TASK gives a Ge vacancy near the interface of HfO2 on Ge(001) (3.2 Å into the Ge from interface 1, the upper (001) face of Ge against HfO2, at a site bonded to 4 Ge) (remark: one site in one model; shallow levels aren't counted; includes a wider rearrangement of the stack) a stable charge with the Fermi level at the VBM of Ge of 2 e and a stable charge with the Fermi level at the CBM of Ge of -1 e.

TASK gives interstitial H near the interface of SiO2 on Ge(001) (0.4 Å into the amorphous SiO2 from interface 2, bonded to 1 O at charge +1, bonded to 1 O at charge -1) (remark: one site in one model; shallow levels aren't counted; includes a wider rearrangement of the stack; its rebonding leaves an atom further out short of a bond; the H stays a proton, with its electrons on the stack's own atoms; its depth differs with its charge) a stable charge with the Fermi level at the VBM of Ge of 1 e and a stable charge with the Fermi level at the CBM of Ge of -1 e.